PBEsol on HSE06 geometries gives the V_C-S_C associate in 4H-SiC (4H polytype, charge +1, spin 1/2, on the hexagonal site of C and the quasi-cubic site of C, about Cs symmetry, nucleus: Si with 4 C at 1.88 to 1.91 Å, 3.1 Å from the atom with the most spin, mean of 2 alike) a net spin on the atom (in its Voronoi cell) of 0.007 electrons.
HSE06 predicts that Al on Hf's site next to F on O's site in HfO2 in Pca21 (charge +1, spin 1/2, on the O site with 3 Hf at a mean 2.10 Å, about C1 symmetry, nucleus: Hf with 7 O at 2.01 to 2.30 Å, 2.3 Å from the atom with the most spin) (remark: a lower, rearranged state exists; the electron may be partly the host's own) has a net spin on the atom (in its Voronoi cell) of -0.007 electrons and a net d spin on the atom (in its PAW sphere) of -0.006 electrons.
r²SCAN on HSE06 geometries predicts that the Ti_Hf-P_Si associate in hafnon (HfSiO4) (charge 0, spin 1/2, about C2v symmetry, nucleus: Hf with 8 O at 2.11 to 2.27 Å, 3.71 Å from the atom with the most spin, mean of 2 alike) has a net spin on the atom (in its Voronoi cell) of 0.005 electrons.
HSE06 predicts that the Ni_i-In_Si associate in diamond cubic Si in No. 227 (charge 0, spin 1/2, about Cs symmetry, nucleus: Ni with 5 Si at 2.27 to 2.37 Å and 1 In at 2.53 Å, part of the defect and with the most spin) has a net spin on the atom (in its Voronoi cell) of 0.422 electrons, a net p spin on the atom (in its PAW sphere) of -0.002 electrons and a net d spin on the atom (in its PAW sphere) of 0.452 electrons.
HSE06 gives the V_O-Y_Zr associate in ordered Hf0.5Zr0.5O2 in No. 7 (polar orthorhombic phase, Hf and Zr in alternate (001) planes, charge 0, spin 1/2, on the O site with 1 Hf and 2 Zr at a mean 2.11 Å, about C1 symmetry, nucleus: Y with 7 O at 2.20 to 3.00 Å, part of the defect, 3.82 Å from the atom with the most spin) a net spin on the atom (in its Voronoi cell) of 0.200 electrons, a net s spin on the atom (in its PAW sphere) of 0.014 electrons, a net p spin on the atom (in its PAW sphere) of 0.043 electrons, a net d spin on the atom (in its PAW sphere) of 0.057 electrons and a net f spin on the atom (in its PAW sphere) of 0.003 electrons.
HSE06 predicts that the point defect Au_Ge in diamond-cubic Ge (at the measured lattice, charge -2, spin 1/2, about Cs symmetry, nucleus: Ge with 4 Ge at 2.45 to 2.46 Å, 4.05 Å from the atom with the most spin, mean of 2 alike) (remark: sensitive to the k-mesh) has a net spin on the atom (in its Voronoi cell) of 0.031 electrons, a net s spin on the atom (in its PAW sphere) of 0.003 electrons, a net p spin on the atom (in its PAW sphere) of 0.017 electrons and a net d spin on the atom (in its PAW sphere) of 0.001 electrons.